Q: What does MS0 give for CsLiI2 (P4/nmm)?
A: The calculated minimum direct band gap is 4.737 eV.

Task: estimate the PBEsol result for Al3N2P (Imm2, #44) ((001) biaxial strain, ε = -0.8%).
Answer: average volume per atom 13.0 Å^3/atom

Task: estimate the r2SCAN+D4 result for AlAs3Ga4N2 (C2, #5) (remark: doubtful).
Answer: mean electronic dielectric constant ε_∞ 9.766 and direction-averaged n(0) 3.125

Task: estimate the HSE06 result for the magnesium cadmium mercury telluride MgCd2HgTe4 (P-42m, #111).
Answer: calculated VBM–CBM gap 1.42 eV

Q: What does r2SCAN give for F2KMg2NaO10Si4 (C2/m, #12)?
A: The minimum optical phonon frequency ω_min at the Γ point (imaginary modes negative) is 75.08 1/cm.

Task: estimate the SevenNet-l3i5 (machine-learned potential) result for the lithium silver gold sulfide Li4AgAu3S4 (C2/m, #12).
Answer: minimum optical phonon frequency ω_min at the Γ point (imaginary modes negative) 17.77 1/cm

Q: What does HSE06 give for the Ta-Ru-Al compound TaRuAl (I4mm, #107)?
A: The density of states within about 0.2 eV of the Fermi energy is 0.272 states/eV per atom and the Fermi velocity averaged over the Fermi surface is 4.392 10⁵ m/s.

Task: estimate the PET-OMAD-S (machine-learned potential) result for the calcium indium nitride CaInN (P4/nmm, #129).
Answer: formation energy from the elements -0.62 eV per atom